Simulation summary

When a neutral missing C atom (v_C) (site 5 of 6) in GeSi6C6Sn (space group Cm, monoclinic) (42-atom cell, from the pure elements) is calculated with DFT (PBE), the ΔEf is 3.11 eV.
When a neutral Sc antisite on the Y site (Sc_Y) in YSc2InN4 (space group Pmm2, orthorhombic) (under +2% of biaxial strain in the (001) plane (on the ordered crystal's own axes), 32-atom cell, from the pure elements) is calculated with optB88-vdW (remark: doubtful: it includes the strain energy of another functional's geometry), the ΔEf is -0.40 eV.
When a neutral missing Zn atom (v_Zn) in Li2CdZnP2 (space group R3m, rhombohedral) (24-atom cell, from the pure elements) is calculated with DFT-LDA (remark: doubtful: it includes the strain energy of another functional's geometry), the ΔEf is 2.33 eV.
We ran DFT (PBEsol) on a neutral C interstitial in TiHfCN (space group R-3m) (32-atom cell, from the pure elements) and found that its ΔEf is 4.88 eV.
We ran rSCAN on a neutral O vacancy (site 1 of 2) in ScGaAl2O6 (space group R3) (40-atom cell, from the pure elements) (remark: doubtful: it includes the strain energy of another functional's geometry) and found that its ΔEf is 6.91 eV.
We ran MACE-MPA-0 (machine-learned potential) on a neutral Ni vacancy in Be4NiSi (space group F-43m) (24-atom cell, from the pure elements) and found that its ΔEf is 2.34 eV.
We ran revTPSS on a neutral missing P atom (v_P) (site 1 of 3) in Al4P3As (space group Pm, monoclinic) (32-atom cell, from the pure elements) (remark: doubtful: it includes the strain energy of another functional's geometry) and found that its ΔEf is 4.45 eV.
We ran DFT (PBEsol) on a neutral missing Nb atom (v_Nb) in a sheet of NbSSe (36-atom cell, from the pure elements) and found that its ΔEf is 5.59 eV.
When a neutral Zn antisite on the Al site (Zn_Al) in ZnAl2O4 spinel (space group Fd-3m, cubic) (28-atom cell, from the pure elements) is calculated with PET-OMat-S+D3(BJ) (machine-learned potential), the ΔEf is 6.00 eV.
We ran DFT-LDA on a neutral missing Si atom (v_Si) in 3C-SiC (54-atom cell, C-rich) (remark: doubtful: it includes the strain energy of another functional's geometry) and found that its ΔEf is 7.36 eV.
When a neutral Ir vacancy in TiIrO4 (space group P-421m) (24-atom cell, from the pure elements) is calculated with DFT (PBEsol), the ΔEf is 3.57 eV.
When a neutral O interstitial in MgZn3O4 (space group Pm) (32-atom cell, from the pure elements) is calculated with MACE-MPA-0 (machine-learned potential), the ΔEf is 1.18 eV.
We ran LAK on a neutral H interstitial in Y2TeO6 (space group R-3) (36-atom cell, from the pure elements) (remark: doubtful: it includes the strain energy of another functional's geometry) and found that its ΔEf is 0.87 eV.
When a neutral missing I atom (v_I) in demicheleite-(I) (BiSI) (24-atom cell, from the pure elements) is calculated with DFT (PBEsol), the ΔEf is 2.09 eV.
We ran DFT (PBEsol) on a neutral Mn interstitial (Mn_i) in LaMnSi2 (space group Cmcm, orthorhombic) (32-atom cell, from the pure elements) and found that its ΔEf is 1.67 eV.
When a neutral Ag vacancy in AgSe (space group F-43m) (32-atom cell, Ag-rich) is calculated with PBE+D3(BJ) (remark: doubtful), the ΔEf is 0.66 eV.
When a neutral H interstitial defect (H_i) in Fe3CoF8 (space group Cmmm, orthorhombic) (24-atom cell, from the pure elements) is calculated with DFT (PBEsol), the ΔEf is 1.51 eV.
When a neutral In interstitial in InAs (space group P3m1) (36-atom cell, As-rich) is calculated with PBEsol+D3 (remark: doubtful: it includes the strain energy of another functional's geometry), the ΔEf is 1.83 eV.
We ran PET-OMat-S (machine-learned potential) on a neutral Cd vacancy (next to 1 S and 3 Se) in Cd4SSeTe2 (space group R3m) (32-atom cell, from the pure elements) and found that its ΔEf is 2.92 eV.
When a neutral lattice vacancy (v_Si) in Si (32-atom cell, from the pure elements) is calculated with DFT (PBE), the ΔEf is 3.75 eV. Measurements on Si (Fd-3m) find a vacancy formation energy of 3.6 eV (error 0.2 eV).
We ran PET-OMat-S (machine-learned potential) on a neutral Cu interstitial in SnSi5Ge5C (space group Pm) (24-atom cell, from the pure elements) and found that its ΔEf is 0.29 eV.
When a neutral C antisite on the Si site (C_Si) (site 3 of 4) in TaSi4C5 (space group P3m1, trigonal) (40-atom cell, from the pure elements) is calculated with SevenNet-l3i5 (machine-learned potential), the ΔEf is 4.41 eV.
When a neutral W vacancy in W2MoSi6 (space group C222) (36-atom cell, from the pure elements) is calculated with DFT (PBEsol), the ΔEf is 2.43 eV.
We ran LAK on a neutral P vacancy (site 6 of 7) in GaAl6P7 (space group Cm) (42-atom cell, from the pure elements) (remark: doubtful: it includes the strain energy of another functional's geometry) and found that its ΔEf is 4.68 eV.
We ran r2SCAN+D4 on a neutral Se vacancy (site 2 of 3) in Cd5ZnS3Se3 (space group P3m1) (48-atom cell, from the pure elements) and found that its ΔEf is 2.92 eV.
We ran SevenNet-0 (machine-learned potential) on a neutral Sb antisite on the P site (Sb_P) in Al4PSbAs2 (space group I-4, tetragonal) (32-atom cell, from the pure elements) and found that its ΔEf is 1.02 eV.
We ran MACE-MPA-0 (machine-learned potential) on a neutral Cu interstitial (Cu_i) in Al2Cu (space group P-3m1, trigonal) (27-atom cell, Cu-rich) and found that its ΔEf is 1.25 eV.
We ran PET-OMat-S (machine-learned potential) on a neutral missing Si atom (v_Si) (next to 1 Sc and 3 Te) in ScSi2NbTe8 (space group Cm, monoclinic) (36-atom cell, from the pure elements) and found that its ΔEf is 0.42 eV.
We ran PBE+D3(BJ) on a neutral missing Sn atom (v_Sn) in TiSnS4 (space group P2/m, monoclinic) (24-atom cell, from the pure elements) (remark: doubtful: the cell, or its vacuum, may be too small for this result) and found that its ΔEf is 3.16 eV.
When a neutral missing Te atom (v_Te) (site 1 of 5) in Mo4S3Te5 (space group Pm, monoclinic) (24-atom cell, from the pure elements) is calculated with DFT-LDA (remark: doubtful: it includes the strain energy of another functional's geometry), the ΔEf is 2.87 eV.
We ran RPBE on a neutral Ge vacancy in GeS2 (space group I-42d) (24-atom cell, Ge-rich) (remark: doubtful: it includes the strain energy of another functional's geometry) and found that its ΔEf is 3.16 eV.
We ran PET-OMat-S+D3(BJ) (machine-learned potential) on a neutral missing N atom (v_N) (next to 3 Si) in Ge3Si3N8 (space group P-6, hexagonal) (28-atom cell, from the pure elements) and found that its ΔEf is 4.75 eV.